At the r²SCAN level, the recoil ejection of H from the surface of monoclinic ZrO2(001) after hydroxylation, with 7.5 bridging OH per nm² (outermost H coordinated to 1 O of the surface, kicked straight out along the normal, lateral cell area 1.07 nm², 0 K) (remark: on a coarse k-mesh that may miss the band edges) shows a theoretical band gap of the slab (before the kick) of 4.41 eV.